Calculated properties

Crystal	Space group	Theory	Result
RbMnZnH₆	P6̄m2	r2SCAN meta-GGA	ΔE to next VB (same spin) 1.70 eV
Li₂AgNiF₆	P1	r²SCAN+U	ΔE to next VB (same spin) 0.80 eV; absolute VBM↑–VBM↓ separation 0.28 eV
EuThSi₂O₇	C2	r2SCAN meta-GGA	ΔE to next VB (same spin) 0.00 eV
Li₂UAt₆	P3̄1m	r²SCAN+rVV10	ΔE to next VB (same spin) 0.00 eV
Rb₄Np₃PuO₁₂	Fmmm	r2SCAN meta-GGA	ΔE to next VB (same spin) 0.00 eV
Cs2MgMnCl6	Fm-3m	r²SCAN+U+rVV10	ΔE to next VB (same spin) 0.16 eV
PdSnF₆	P3̄1c	r2SCAN meta-GGA	ΔE to next VB (same spin) 0.00 eV
Ba₂CuO₃	Immm	r2SCAN meta-GGA	ΔE to next VB (same spin) 0.81 eV
C₉H₁₀CeNO₁₂	P1̄	r²SCAN+rVV10	ΔE to next VB (same spin) 2.90 eV
GdMoO₄Cl	C2/m	r2SCAN meta-GGA	ΔE to next VB (same spin) 0.21 eV
Sr₂TbCu₂GaO₇	Ima2	r2SCAN meta-GGA	ΔE to next VB (same spin) 0.00 eV
Cu3B7O13I	F-43c	r2SCAN meta-GGA	ΔE to next VB (same spin) 0.00 eV
CsCe₂CuS₄	Cmcm	r²SCAN+rVV10	ΔE to next VB (same spin) 0.00 eV; absolute VBM↑–VBM↓ separation 0.02 eV
Ba₂AcUO₆	P2₁/c	r²SCAN+U	ΔE to next VB (same spin) 0.00 eV; absolute VBM↑–VBM↓ separation 1.14 eV
Na₃CuF₇	Cm	r2SCAN meta-GGA	ΔE to next VB (same spin) 0.00 eV
Li₂CuInF₈	Cmmm	r2SCAN meta-GGA	ΔE to next VB (same spin) 0.00 eV